crystal; case; method; remark; result
N_O defect in a-In-Ga-Zn-O with a cation ratio of In:Ga:Zn = 2:1:2; O site, original bond lengths 2.01 Å (Zn) and 2.08, 2.19, 2.24 Å (In); DFT (r2SCAN); "a learned potential made the glass; not checked against measurements, and a related check on crystals missed; the RPA puts such levels lower in energy; one site in one model"; (+/-) defect level below the bottom of the conduction band 0.57 eV
InGaZnO4 (amorphous, bare surface); "surface Zn atom (bonded to 3 O; 1.2 Å below the adsorbate-free surface's top heavy atom) beside intact adsorbed SiMe3(NHSiMe3), θ = 0.86 nm⁻²"; r2SCAN ΔSCF on r2SCAN+rVV10 geometries; "its lab check passed, but had no case like this; one small patch, and a learned potential made the glass; a bond of the surface opens"; "XPS chemical shift of Zn 2p3/2 from the substrate component 0.29 eV; initial-state part of BE(Zn 2p3/2) − BE(substrate Zn 2p3/2) 0.33 eV; final-state term of ΔEB(Zn 2p3/2) relative to the substrate peak -0.04 eV"